Simulation summary

Sn3Si5 in P-43m, no. 215 | PET-OMat-S (machine-learned potential) | shear modulus (Hill average): 37.93 GPa | Young's modulus (Hill average): 94.16 GPa | elastic constant C11: 97.29 GPa | elastic constant C12: 42.29 GPa | elastic constant C44: 47.05 GPa | Poisson's ratio (Hill average): 0.241
TaAs2 (tantalum diarsenide) in I4/mmm, no. 139 | PBEsol | lowest optical phonon at the zone centre (negative if imaginary): 165.2 cm⁻¹